Simulation summary

crystal  symmetry  case  experiment  method  result
ThFe2  Fd-3m  -  -  DFT-PBEsol  lowest zone-center optical phonon frequency (negative if imaginary) 110.0 cm^-1
hcp rhodium metal  -  -  -  SCAN  lowest zone-center optical phonon frequency (negative if imaginary) 146.1 cm^-1
Cu3Co2Ni  P4/mmm, no. 123  -  -  EAM (force field)  lowest zone-center optical phonon frequency (negative if imaginary) 97.42 cm^-1
Cs2ClBr  P4/mmm  -  -  DFT-PBEsol  lowest zone-center optical phonon frequency (negative if imaginary) 38.86 cm^-1
GaSb  I-4m2  -0.75% uniaxial strain along [110]  -  PET-MAD-S 1.6 (machine-learned potential)  lowest zone-center optical phonon frequency (negative if imaginary) 74.56 cm^-1
TaSiC2  P3m1, no. 156  -  -  PET-OMat-S (machine-learned potential)  lowest zone-center optical phonon frequency (negative if imaginary) 50.77 cm^-1
InAlPSb  Pmm2, no. 25  +2.4% uniaxial strain along [001]  -  PBEsol+D3(BJ)  lowest zone-center optical phonon frequency (negative if imaginary) 59.94 cm^-1
chalcopyrite copper aluminum ditelluride  -  +2.4% uniaxial strain along [110]  -  DFT-PBE  lowest zone-center optical phonon frequency (negative if imaginary) 57.02 cm^-1
CaCl2 (calcium chloride)  Fm-3m, no. 225  +3% biaxial strain in the (001) plane  unstrained CaCl2 (phase not stated): refractive index = 1.52 (orthorhombic)  DFT-PBEsol  lowest zone-center optical phonon frequency (negative if imaginary) 133.7 cm^-1; average high-frequency dielectric constant 3.149; mean long-wavelength refractive index 1.775; optical anisotropy Δn (ne − no) -0.005
Y5Si3B  P63/mcm  -  -  DFT-PBE  lowest zone-center optical phonon frequency (negative if imaginary) -34.16 cm^-1
W2S3Se  P-3m1, no. 164  -1.2% biaxial strain in the (0001) plane  -  PBE+D3(BJ)  lowest zone-center optical phonon frequency (negative if imaginary) 19.81 cm^-1
α-cesium lead triiodide  -  at 1 GPa  -  DFT (LDA)  lowest zone-center optical phonon frequency (negative if imaginary) -30.35 cm^-1